formula & space group & case & theory & remark & magnetic moment per atom [μB per atom] & measured \\
\hline
VNiP & F-43m, #216 & [001]–[110] shear strain: +3.6% & DFT (LDA) & - & 0.58 & - \\
TiAuLi2 & P4/mmm & - & DFT-PBEsol & - & 0.40 & - \\
MgMnOSe & Pm, #6 & - & DFT-PBE & - & 0.00 & - \\
NiS (nickel monosulfide) & P6_3/mmc, #194 & using the NiSe cell parameters & WC & - & 0.00 & - \\
CoNi & Fd-3m, #227 & - & DFT-PBEsol & - & 1.11 & Co0.5Ni0.5 (alloy, fcc, Fm-3m): saturation moment per atom 1.173 μB (298 K) \\
VSe & Cmcm & +0.75% shear strain between [010] and [001] & DFT-PBEsol & - & 0.00 & - \\
NiAs-type chromium monoantimonide & - & +1% strain applied along the [11-20] axis & DFT-PBE & - & 1.42 & - \\
VAl2F9 & Cmcm, #63 & - & PBE+U & - & 0.00 & - \\
Mn3CuZn4 & Im-3m, #229 & - & MS2 & - & 0.00 & - \\
Fe2PBr & R-3m, #166 & - & revTPSS & - & 0.49 & - \\
Sn2FeTaO6 & Fm-3m, #225 & - & DFT-PBE & not the ground state & 0.48 & - \\
Ba2FeNbO6 (BFN) & P4/mmm, #123 & +3% isotropic strain within the (001) plane & DFT (LDA) & not the ground state & 0.37 & - \\
Cs2AgTiF6 & Fm-3m, #225 & pressurized to 3 GPa & DFT-PBEsol & - & 0.10 & - \\
SbVS4 & P-6m2, #187 & - & r²SCAN+rVV10 & - & 0.18 & - \\
EuSrO2 & P4/mmm, #123 & - & DFT-PBE & - & 1.75 & - \\
VTe2 (vanadium(IV) telluride) & P-3m1, #164 & - & r²SCAN+rVV10 & - & 0.46 & - \\